DFT results

Crystal	Symmetry	System	Theory	Remark	Result
reaction 13/5 Ti5Si3(s) + SiH3Cl(g) → 11/5 Ti5Si4(s) + 1/2 TiCl2(s) + 3/2 TiH2(s)	-	-	optB88-vdW//rev-vdW-DF2	not checked against measurements	electronic reaction energy -3.29 eV; reaction free energy with each gas at 1 bar (200 °C) -2.14 eV; reaction free energy with each gas at 1 bar (300 °C) -1.91 eV; reaction free energy with each gas at 1 bar (400 °C) -1.69 eV
amorphous SiO2 of low density	-	reaction Si-O + H2 → Si-H + H-O of one molecule with one Si-O bond, at one 1.61 Å bond picked as typical, with the attacked Si bonded to 4 O, and the leaving O to 2 Si at an angle of 125° to the bond, with the molecule beside it, before it reacts	r²SCAN+rVV10	the glass is a bond-switching model	Bader charge of the attacked Si 3.26 e; Bader charge of the leaving O -1.63 e; Bader charge of the molecule's attacking H 0.00 e; Bader charge of the transferred H 0.00 e
hydroxylated (0001) surface of hexagonal La2O3 with 10.0 OH groups per nm²	-	N atom (in C4H12N2Ti; bonded to 2 C and Ti; accepting an H bond from O; one of 2 alike) of the adsorbed product of the step O-H* + O-Ti(NMe2)3* → (O)2Ti(NMe2)2* + HNMe2 (earlier: Ti(NMe2)4 binds at O-H and loses NMe2 as HNMe2), θ = 0.83 nm⁻²	HSE06 ΔSCF on r²SCAN+rVV10 geometries	its lab check passed, but had no case like this; one of several forms of this termination; the surface is metastable, as it has a lower form; the product may have lower forms; a little less sure, as it converged slowly	core-level N 1s binding energy (from the vacuum level of the adsorbate-free surface, calibrated to one measured line) 401.64 eV
In-Ga-O in the amorphous phase (In:Ga at. ratio 2:1)	-	In atom (bonded to 5 O; 2.76 Å from the defect) at interstitial H (charge -1; as a hydroxyl; nearest metals In at 2.8 Å, In at 2.8 Å, In at 3.0 Å, In at 3.0 Å and In at 3.2 Å)	HSE06 on r²SCAN geometries	such values missed their lab check, which had only other elements; a learned potential made the glass; metals trap two of the electrons, and in HSE06 such forms are almost never as stable as charge +1; includes a lasting rearrangement of the glass	quadrupole coupling C_Q of ¹¹⁵In -229 MHz
a-TeO2	-	reaction Te-O + NH3 → Te-NH2 + H-O of one molecule with one Te-O bond, avg. over 3 typical bond sites	rev-vdW-DF2 on r²SCAN+rVV10 geometries	the same calculation in r2SCAN+rVV10 missed its lab check on reaction energies; a learned potential made the glass; many such bonds gave no path; at some sites the attacked bond doesn't fully break; at some sites the search may have missed a lower form	reaction energy (from the free gas and the empty glass, negative if favourable) 1.02 eV
wurtzite GaN	P6_3mc, #186	interstitial W (W_i), charge +1, spin 1/2, about Cs symmetry, nucleus: W with 3 N at 1.81 to 2.16 Å and 4 Ga at 2.34 to 2.71 Å, part of the defect and with the most spin	HSE06	transition-metal guests' couplings missed their lab check; much of the isotropic part may be the PAW potential's error; the PAW potential made test molecules' isotropic parts too large; the orbital term is left out, and may be large; the isotropic part lacks core polarization; in a test radical the isotropic part was over 25% off the all-electron value	principal ¹⁸³W hyperfine value (smallest in size) 2.10 MHz; principal ¹⁸³W hyperfine value (middle in size) -24.8 MHz; principal ¹⁸³W hyperfine value (largest in size) -37.0 MHz
Ge(111)–Cl (one Cl per surface Ge) after uptake of 0.8 O per nm²	-	removal of one surface atom as GeO(g), simulation cell with a 1.25 nm² cross-section parallel to the surface	r²SCAN+rVV10	not checked against measurements; a rebuilt layer, which a real surface needn't reach; an upper bound	removal energy (at the easiest site found, with any ligands taken from the surface) 3.56 eV
amorphous In-Ga-Zn oxide (In:Ga:Zn = 1:4:1)	-	O atom (bonded to 1 In and 2 Ga at 1.87 to 2.10 Å), defect-free, quenched sample 8	LAK on r²SCAN geometries	such values missed their lab check; a learned potential made the glass	quadrupole coupling C_Q of ¹⁷O 2.98 MHz
Co_3 on fully CH3-terminated Si(111) (one CH3 on each top Si atom)	-	minimum-energy configuration found, non-reacted with the surface	rev-vdW-DF2	the same calculation in r2SCAN+rVV10 missed its lab check; may include a change of the surface itself; an atom lies within the surface; the lowest form lies wholly beneath the top layer; the flat form isn't level	binding energy per atom against isolated adatoms (positive if bound) 0.55 eV; energy to detach one atom as an isolated adatom 1.19 eV; energy per atom relative to the bulk metal 1.01 eV; binding energy per atom against free atoms (positive if bound) 4.16 eV
cation-codoped polar orthorhombic ZrO2 containing Ge (6.25% of cation sites) and Sn (6.25% of cation sites)	-	at zero stress, one Zr28Ge2Sn2O64 SQS realization, spatially uniform switching, roles of polar and spacer layers exchanged	HSE06 on r²SCAN+rVV10 geometries	not checked against measurements	switching barrier 8.0 meV per formula unit
CHOH adsorbed on the Mo(110) surface precovered with 1.7 × 10^14 (CH3)3CN/cm²	-	1.75 nm² of surface per periodic cell	rev-vdW-DF2	this method missed its lab check on clean surfaces	formation energy (against CH4(g), H2O(g) and H2(g)) 0.92 eV
zinc blende Si0.5Ge0.5	-	Ir at the Si position (IrSi), an ordered alloy, charge 0, spin 1/2, about C3v symmetry, nucleus: Ge with 1 Ir at 2.39 Å and 3 Si at 2.39 Å, 2.39 Å from the atom with the most spin	DD-PBE0 on HSE06 geometries	-	net spin on the atom (in its Voronoi cell) 0.150 electrons
reaction Ni(dmap)2* → Ni(CH3N(CH3)CH2C(CH3)O)(dmap)* + H* on Ni/Si-terminated NiSi(111) precovered with 1.3 dmap per nm²	-	1.54 nm² cell, dmap: 1-dimethylamino-2-propoxide	optB88-vdW//rev-vdW-DF2	the same calculation in rev-vdW-DF2 missed its lab check on clean surfaces' barriers; the barrier may be far too high, as the path may not begin at the reactant's lowest pose	activation barrier from the adsorbed reactant 2.30 eV; energy of the transition state relative to the gas-phase reactant -2.37 eV
hydroxylated α-Al2O3(1-102) surface, 4.1 terminal OH groups and 4.1 bridging OH groups per nm²	-	ordered monolayer of the aminosilane C22H49NSi (O-H* + R-SiMe2(NMe2) → O-SiMe2R* + HNMe2, R = octadecyl), molecular coverage 2.74 nm⁻², 2 per periodic cell	rev-vdW-DF2	not checked against measurements	reaction energy per molecule (from the uncoated surface and the gas, negative if favourable) -2.10 eV; reaction energy per area (from the uncoated surface and the gas, negative if favourable) -5.8 eV/nm²
β-Ga2O3	C2/m	Sn on Ga's site next to a vacancy of Ga, charge 0, spin 1, on the Ga site with 4 O at a mean 1.84 Å and the Ga site with 4 O at a mean 1.84 Å, about C2h symmetry, nucleus: Ga with 4 O at 1.83 to 1.88 Å, 3.27 Å from the atom with the most spin, mean of 4 alike	r²SCAN on HSE06 geometries	-	quadrupole coupling eQVzz/h of ⁶⁹Ga 14.8 MHz; net spin on the atom (in its Voronoi cell) -0.001 electrons
reaction Ni(CH2CHCH2)(Cp)* → Ni(CH2CHCH2)* + (Cp)* on Al-terminated NiAl(100)	-	-	harmonic transition-state theory on rev-vdW-DF2	this method missed its lab check on barriers	log10 of the forward rate constant in s⁻¹ (200 °C) 10.4; log10 of the forward rate constant in s⁻¹ (300 °C) 10.9; log10 of the forward rate constant in s⁻¹ (400 °C) 11.2; log10 of the backward rate constant in s⁻¹ (300 °C, per site at unit coverages) 0.8; log10 of the reaction probability per collision from the gas (300 °C) 0.0
adsorbed OH on Ir(211) with preadsorbed O at 9.1 atoms/nm²	-	1.09 nm² of surface per periodic cell	rev-vdW-DF2	this method missed its lab check on clean surfaces; the layer rearranges into a higher form than its reference, and a lower one may exist; the layer has a lower arrangement that the search missed; the search may have missed a lower arrangement of the layer	formation energy (against H2O(g) and H2(g)) 0.16 eV; change in adsorption energy from the clean surface (positive if weaker) 0.84 eV
rutile TiO2	-	Mn at the Ti position (MnTi), charge 0, spin 3/2, about D2h symmetry, nucleus: Mn with 6 O at 1.90 to 1.93 Å, part of the defect and with the most spin	HSE06	transition-metal guests' couplings missed their lab check; the orbital term is left out, and may be large	principal ⁵⁵Mn hyperfine value (smallest in size) -122 MHz; principal ⁵⁵Mn hyperfine value (middle in size) -131 MHz; principal ⁵⁵Mn hyperfine value (largest in size) -132 MHz; core-polarization part of the isotropic ⁵⁵Mn hyperfine coupling -254 MHz
gas-phase ligand exchange Pt(MeCp)(CH3)3 + Al(C2H5)3 → Pt(C2H5)(MeCp)(CH3)2 + Al(C2H5)2(CH3)	-	-	ωB97X-D3(BJ)	-	Pt-C distance (reacting bond in the first reactant) 2.05 Å; Pt-C Mayer bond order (reacting bond in the first reactant) 0.95; Hirshfeld charge on the Pt in the first reactant 0.49 e; Al-C distance (reacting bond in the second reactant) 1.96 Å; Al-C Mayer bond order (reacting bond in the second reactant) 1.03; Hirshfeld charge on the Al in the second reactant 0.57 e
anosovite-type Ta3N5	-	Re at the Ta position (ReTa), 8f Wyckoff site, 6 N neighbours at a mean 2.09 Å, Δμ_Re = 0 eV, Δμ_Ta = -1.68 eV	r²SCAN with HSE06 band edges	not checked against measurements	formation energy with Fermi level in mid gap 1.94 eV
ZrO2 (tetragonal, P42/nmc, (100) orientation) between the N-terminated (111) faces of two TiN electrodes shorted together	-	8-cation-plane film at the polar phase's lattice, pseudocubic indices, 4-fold axis in-plane ∥ the polar phase's long axis, rock-salt TiN strained to fit the film, abrupt single-domain	r²SCAN+rVV10	the same calculation in HSE06 missed its lab check; an electrode reconstructed	electron barrier (mean of both interfaces) 1.78 eV; hole barrier (mean of both interfaces) 2.84 eV
cubic Y2O3	Ia-3, #206	Si at the Y position next to a native O interstitial (Si_Y–O_i), charge +1, C1 symmetry, atom: the defect's Si, with 4 O as neighbours	r2SCAN	-	single-atom (Einstein) wavenumber (stiffest axis, with all other atoms held) 650 cm-1; single-atom (Einstein) wavenumber (middle axis, with all other atoms held) 629 cm-1; single-atom (Einstein) wavenumber (softest axis, with all other atoms held) 518 cm-1
clean Pd(111)	-	O atom (bonded to Mo, and to Pd of the surface) of intact adsorbed MoO2Cl2, θ = 0.95 nm⁻²	PBEsol ΔSCF on r²SCAN+rVV10 geometries	its lab check passed, but had no case like this; at best metastable, as a reacted form is lower	core-level O 1s binding energy (from the Fermi level, calibrated to one measured line) 529.99 eV
reaction Cu(P(CH3)3)(acac)* → Cu(CH3C(O)CHC(CH2)O)(P(CH3)3)* + H* on Al-terminated θ-CuAl2(001) precovered with 21.9 Cu per nm²	-	1.83 nm² cell, acac: acetylacetonate	RPBE//rev-vdW-DF2	the surface itself rearranges; a bond is so stretched that an adsorbate may be little more than its pieces; the layer rearranges into a lower form than its reference; an adsorbed state may be short-lived; it may split as it lands; counts from the reactant's rearranged layer; the top may be too high, as its layer is in a higher form than the reactant's; the layer is metastable	activation barrier from the adsorbed reactant 1.36 eV
diffusion of Ti along the Rh(111)–α-Al2O3(0001) coincidence boundary, Al2O3 being Al-terminated	-	3:1 lattice match, 30° rotation, strains of -2.2% and -2.2% in Al2O3	RPBE	the same calculation in r2SCAN missed its lab check; an idealized interface; the cell's two interfaces act on each other across the thin layer	energy of the substitutional Ti above the most stable state of Ti there 0.00 eV
monoclinic HfO2(-111) fluorinated to 18.3 F atoms/nm²	-	C atom (bonded to O and Co; C-O 1.14 Å, C-Co 1.73 Å) of intact adsorbed CoCp(CO)2, θ = 0.76 nm⁻²	HSE06 ΔSCF on r²SCAN+rVV10 geometries	not checked against measurements; the surface is metastable, as it has a lower form; a bond of the surface opens	core-level C 1s binding-energy shift (relative to C bonded to O and Co in gaseous CoCp(CO)2) 0.40 eV
unpassivated diamond (100) 2×1 with symmetric dimers	-	surface C atom (bonded to H and 3 C; 0.1 Å above the adsorbate-free surface's top heavy atom) beside reacted acetylacetone (enol) (split into C5H7O2 (on C) and H (on C)), θ = 0.99 nm⁻²	PBEsol ΔSCF on r²SCAN+rVV10 geometries	other products may be lower	core-level C 1s binding energy (from the vacuum level of the adsorbate-free surface, calibrated to one measured line) 290.27 eV; core-level C 1s binding-energy shift (relative to the substrate's own line) -0.80 eV
all-amorphous HfO2-on-SiO2 stack	-	O atom (bonded to 3 Hf at 2.06 to 2.22 Å; 2.2 Å from the defect's centre; 2.2 Å into the amorphous HfO2 from the interface) at an O vacancy with added H (charge +1; 1.2 Å into the amorphous HfO2 from the interface) in a stack	r²SCAN ΔSCF on HSE06 geometries	atoms' shifts narrowly missed their lab check; one small model of the interface	core-level O 1s binding-energy shift (relative to the same atom without the defect) 0.36 eV
SiO2/Si(001) under 1.5% biaxial compressive strain	-	interstitial O (charge -1; spin moment 1 μB; 4.1 Å into the amorphous SiO2 from the interface; nearest its centre are O at 0.0 Å, Si at 1.6 Å and Si at 1.6 Å) in a stack	PBEsol on HSE06 geometries	atoms' shifts narrowly missed their lab check; one small model of the interface; includes a wider rearrangement of the stack; atoms move off their sites; a lower structure may be missing	initial-state O 1s binding-energy shift caused by the defect (one atom 3.6 Å from the defect's centre) -0.07 eV; initial-state O 1s binding-energy shift caused by the defect (one atom 3.7 Å from the defect's centre) -0.22 eV; initial-state Si 2p binding-energy shift caused by the defect (one atom 3.7 Å from the defect's centre) -0.13 eV
adsorbed CH3N(CH2)CH2 → adsorbed CH2N(CH2)CH2 + adsorbed H on η2-CuAl(001) with Al/Cu termination, lattice axes labelled so that b < c < a	-	-	r²SCAN+rVV10//rev-vdW-DF2	not checked against measurements	reaction energy (each species adsorbed separately) 0.83 eV
zinc blende GaSb	F-43m, #216	P at the Sb position (PSb), neutral charge state	PBEsol (partly with r²SCAN force constants) + T-matrix	not checked against measurements; the host's gap nearly or wholly closes in this functional	lowest resonant phonon-scattering frequency (sharp or broad, from the scattering phase shifts) 2.4 THz
reaction of adsorbed HI with adsorbed O to give adsorbed OH and adsorbed I on the Al-terminated (10-11) surface of Ni2Al3	-	-	harmonic transition-state theory on optB88-vdW//rev-vdW-DF2	the same calculation in rev-vdW-DF2 missed its lab check on barriers	log10 of the forward rate constant in s⁻¹ (200 °C, per site at unit coverages) 10.4; log10 of the forward rate constant in s⁻¹ (300 °C, per site at unit coverages) 10.7; log10 of the forward rate constant in s⁻¹ (400 °C, per site at unit coverages) 10.9; log10 of the backward rate constant in s⁻¹ (300 °C, per site at unit coverages) -0.2